We ran GGA-PBEsol on tetragonal Pt6CuIn (space group P4/mmm, tetragonal) (remark: doubtful: the average over energy may be far from the value at the Fermi level itself, and can even change the other way) and found that its density of states within about 0.4 eV of the Fermi level is 0.824 states/eV per atom. We ran r²SCAN+rVV10 on a neutral Ag vacancy (site 2 of 2) in Ag3Ni3TeO8 (space group C2/m) (30-atom cell) and found that its density of states within about 0.4 eV of the Fermi level is 0.168 states/eV per atom, its net spin moment of the cell is 9 μB and its largest spin moment on one atom is 1.603 μB.